HSE06 run on ordered Ba3Sb0.5P1.5 in No. 122 finished: computed energy gap including spin-orbit interaction = 0.42 eV